DFT results

compound  system  method  remark  result
clean RuAl(110) slab  Pt atom (in C8H12Pt; bonded to 3 C, and to Al and 2 Ru of the surface) of reacted Pt(MeCp)Me3 (split into C8H12Pt (on Al and Ru), CH3 (on Al and Ru) and H (on Ru)), adsorbed at an areal density of 1.00/nm²  r2SCAN ΔSCF on r2SCAN+rVV10 geometries  not checked against measurements; other products may be lower; less sure for a transition metal in a compound  core-level Pt 4f7/2 binding-energy shift (relative to Pt bonded to 8 C in gaseous Pt(MeCp)Me3, after adding the adsorbate-free surface's work function) -2.05 eV; initial-state part of the Pt 4f7/2 shift (relative to Pt bonded to 8 C in gaseous Pt(MeCp)Me3, after adding the adsorbate-free surface's work function) 0.57 eV; final-state (screening) part of the Pt 4f7/2 shift (relative to Pt bonded to 8 C in gaseous Pt(MeCp)Me3, after adding the adsorbate-free surface's work function) -2.62 eV
bare alpha-Al<sub>2</sub>O<sub>3</sub> (0001)  Pt atom (bonded to 8 C) of intact adsorbed Pt(MeCp)Me3, adsorbed at an areal density of 0.73/nm²  HSE06 ΔSCF on r2SCAN+rVV10 geometries  not checked against measurements; less sure for a transition metal in a compound  core-level Pt 4f7/2 binding-energy shift (relative to Pt bonded to 8 C in gaseous Pt(MeCp)Me3) 0.16 eV
p(2×2)-O/Ir(111) (0.25 ML, fcc hollow)  Pt atom (in C9H15Pt; bonded to 8 C) of the adsorbed product of the step Pt(MeCp)Me3 → C9H15Pt* + H* (Pt(MeCp)Me3 dissociates at a C-H bond of the ring's methyl), adsorbed at an areal density of 0.98/nm²  RPBE ΔSCF on r2SCAN+rVV10 geometries  not checked against measurements; the product may have lower forms; less sure for a transition metal in a compound  core-level Pt 4f7/2 binding-energy shift (relative to Pt bonded to 8 C in gaseous Pt(MeCp)Me3, after adding the adsorbate-free surface's work function) -0.08 eV
bare Ru(0001) surface  Pt atom (in C2H6Pt; bonded to 2 C, and to 3 Ru of the surface) of reacted Pt(MeCp)Me3 (split into C2H6Pt (on Ru), C6H7 (on Ru) and CH3 (on Ru)), adsorbed at an areal density of 0.99/nm²  PBEsol ΔSCF on r2SCAN+rVV10 geometries  not checked against measurements; other products may be lower; less sure for a transition metal in a compound  core-level Pt 4f7/2 binding-energy shift (relative to Pt bonded to 8 C in gaseous Pt(MeCp)Me3, after adding the adsorbate-free surface's work function) -1.93 eV